(100)-oriented Zr3Sb surface (I-4), Zr-terminated, with Sb beneath by DFT-r2SCAN => surface energy 1.64 J/m2